G0W0@r2SCAN run on YRhO3 in Pnma finished: computed G₀W₀ bandgap Eg entering the impact ionisation rates = 2.12 eV, hole energy at the onset of rapid impact ionization from G₀W₀ = 3.5 eV, G0W0 electron lifetime at 15 eV above the CBM = 1.11 fs
G0W0@r2SCAN run on 2H-MoSe2 finished: computed G₀W₀ bandgap Eg entering the impact ionisation rates = 1.27 eV, hole energy at the onset of rapid impact ionization from G₀W₀ = 3.8 eV, G0W0 electron lifetime at 15 eV above the CBM = 0.51 fs; vs measured: band gap = 1.1 eV (layer-type)
G0W0@r2SCAN run on BeB2C2 in Pmmn finished: computed G₀W₀ bandgap Eg entering the impact ionisation rates = 1.36 eV, hole energy at the onset of rapid impact ionization from G₀W₀ = 5.4 eV, G0W0 electron lifetime at 15 eV above the CBM = 1.22 fs